At the LDA level, TiO2-II in Pbcn, orthorhombic shows an orientationally averaged effective hole mass (harmonic average) of 1.487 m_e. Measurements on TiO2 (anatase, I41/amd) find a hole mass of 0.8 m_e. According to LDA, Zr2As3Se in P4mm, tetragonal has an electronic DOS in a window of about ±0.2 eV centered on the Fermi energy of 0.213 states/eV per atom. According to PET-MAD-S 1.6+D3(BJ) (machine-learned potential), Ge2O3H2 in R-3, rhombohedral has an average volume per atom of 13.3 A^3/atom. At the PBE+D4 level, Li3Mg in Fm-3m shows an electronic DOS in a window of about ±0.2 eV centered on the Fermi energy of 0.507 states/eV per atom, a mean Fermi velocity ⟨vF⟩ of 7.922 10⁵ m/s, an arithmetic mean of the Voigt and Reuss shear moduli of 7.70 GPa, a Young's modulus (Voigt–Reuss–Hill average) of 20.67 GPa, a stiffness matrix element C11 of 24.78 GPa and a stiffness matrix element C12 of 20.31 GPa. According to optB88-vdW, L12 TaCo3 in Pm-3m, cubic (biaxially strained by -0.75% in the (110) plane) has an electronic DOS in a window of about ±0.2 eV centered on the Fermi energy of 1.006 states/eV per atom, a mean Fermi velocity ⟨vF⟩ of 2.542 10⁵ m/s, a strain-induced change in total energy of 1.878 meV atom⁻¹ and a mean in-plane normal stress in the tension-positive convention of -3.639 GPa. At the PBEsol level, rammelsbergite (NiAs2) (uniaxial strain ∥ [010]: +2.4%) shows a cell length a of 4.687 Å, a lattice parameter b of 5.892 Å, a c lattice constant of 3.517 Å, a density ρ of 7.130 g/cm^3, an average nearest-neighbour interatomic distance of 2.359 Å and a shortest Ni–neighbor distance in the first coordination shell of 2.359 Å. When NiAs2 (oP6, Pnnm) is measured, a = 4.79 Å (on the paper's own axes). When unstrained NiAs2 (rammelsbergite, Pnnm) is measured, the density is 7.091 g/cm³ (calculated from cell, X-ray). According to PBE, PtCuSn2 in Pnnm, orthorhombic (biaxially strained by -3% in the (001) plane) has a longest Pt–neighbour distance in the first coordination sphere of 2.766 Å. According to PBEsol, Ba in I4/mmm, tetragonal has a density ρ of 3.908 g/cm^3, an average nearest-neighbour interatomic distance of 4.232 Å, a cell length a of 4.894 Å, a c lattice constant of 4.872 Å and a minimum Ba–neighbor distance d_min of 4.232 Å. Experiment gives Ba (bcc, Im-3m) a density of 3.6 g/cm³. At the PBE level, GdGaO3 in R-3c, rhombohedral shows a density ρ of 7.887 g/cm^3, an average nearest-neighbour interatomic distance of 2.051 Å, a cell length a of 5.526 Å, a c lattice constant of 13.13 Å and a mean Gd-site bond distance (CN = 3) of 2.268 Å. At the PBE level, Zn2STe in P63mc, hexagonal (P3m1-type order, 50% pairs of dissimilar atoms) shows a density ρ of 4.904 g/cm^3 and an average nearest-neighbour interatomic distance of 2.441 Å. According to MACE-MPA-0 (machine-learned potential), HfNb5N6 in C2/m has an average volume per atom of 11.2 A^3/atom. At the rev-vdW-DF2 level, YTaN2F2 in P-4m2, tetragonal shows an effective mass of electrons of 0.74 m_e. At the r²SCAN level, W6RhPt in P4/mmm shows an electronic DOS in a window of about ±0.2 eV centered on the Fermi energy of 0.830 states/eV per atom. At the LDA level, Sb2S3 in R-3m, rhombohedral (remark: without LO-TO splitting) shows a top zone-centre optical mode of 294 cm-1. At the r²SCAN level, B2 PdAl in Pm-3m shows an electronic DOS in a window of about ±0.2 eV centered on the Fermi energy of 0.299 states/eV per atom, a mean Fermi velocity ⟨vF⟩ of 10.42 10⁵ m/s, an arithmetic mean of the Voigt and Reuss shear moduli of 59.96 GPa, a Young's modulus (Voigt–Reuss–Hill average) of 161.3 GPa, a stiffness matrix element C11 of 214.9 GPa and a stiffness matrix element C12 of 152.2 GPa. At the PBE level, Ba2ZrTiO6 in P4/mmm, tetragonal (remark: doubtful: it includes the strain energy of another functional's geometry) shows a heat of formation of -3.17 eV atom⁻¹.